DFT results

- rhombohedral Cl₃RhTe₆ (R3̄c, no. 167): r²SCAN+rVV10 density ρ 5.78 g/cm³, energy above the lowest-energy combination of other phases 40 meV/atom, E_coh 2.93 eV per atom
- TiVZnGa (F-43m): r2SCAN net magnetization 0.5 μ_B/atom
- orthorhombic cesium tantalum sulfide Cs₃TaS₄ (Pnma, no. 62): DD-r²SCANH with spin-orbit coupling calculated VBM–CBM gap 5.1 eV
- triclinic Na₂Mg(SeO₄)₂·2H₂O (P1̄, no. 2): HSE06 calculated direct gap E_g^dir 6.01 eV
- tetragonal BeC₂N₄Sr (I4/mcm, no. 140): r2SCAN net magnetization 0.0 μ_B/atom
- triclinic silver gold chloride Ag₂AuCl₄ (P1̄, no. 2): r²SCAN+rVV10 (remark: the magnetic order is undecided) largest atomic magnetic moment 0.44 μB, μ_0M_s 0.00 T, energy change from FM to the most stable non-FM ordering -0.9 meV per magnetic atom
- tetragonal CdGeTe₄Tl₂ (I4̄2m, no. 121): HSEsol calculated VBM–CBM gap 0.6 eV
- alpha-HO₂Sc (Pnma, no. 62): G₀W₀@r²SCAN calculated minimum direct gap minus fundamental gap from G0W0, excluding exciton binding 0.06 eV
- cubic MgAg₂Sn intermetallic (Fm3̄m, no. 225): PBE net magnetization 0.0 μ_B/atom
- hexagonal La₃TiAu₂Bi₃ intermetallic (P6₃/mcm, no. 193): r²SCAN+rVV10 shear modulus 28 GPa, Young's modulus E 73 GPa
- triclinic B₂Cu₂O₅ (P1̄, no. 2): r2SCAN shear modulus 41 GPa, Young's modulus E 106 GPa
- Mn2Sb2Te5 (P63/mmc): r2SCAN calculated direct gap E_g^dir 0.87 eV